DFT results

We ran DFT-r2SCAN on SrCa₅S₂Se₄ [#12] and found that its volume is 26 Å³ per atom.
When Cs₂NaInBr₅Cl [#107] is calculated with DFT-HSE06, the theoretical band gap is 3.2 eV.
When NaSr₂CsCl₆ (sodium strontium cesium chloride) [#146] is calculated with LDA (VWN), the theoretical band gap is 4.7 eV.
We ran DFT-r2SCAN on Ag₂Al₂S₃O [#7] and found that its mean electron effective mass is 0.27 electron masses.
We ran optB88-vdW on CaSnS₂ (calcium tin sulfide) [#123] (biaxially strained by -3% in the (001) plane) and found that its volume is 23 Å³ per atom.
We ran Stillinger-Weber (force field) on Cd₂HgZnS₄ (cadmium mercury zinc sulfide) [#160] (+2% uniaxial strain parallel to [11̄00]) and found that its volume is 24 Å³ per atom.
When TiW5 [P-3m1] is calculated with SG4, the volume is 16 Å³ per atom.
We ran PBEsol+DMFT on the Ir-Pd-Zn-Ga compound IrPdZnGa [#216] and found that its largest lasting moment of a d shell in the paramagnet is 0.021 μB, its largest instantaneous moment of a d shell is 0.681 μB and its mass enhancement of the quasiparticles is 1.008.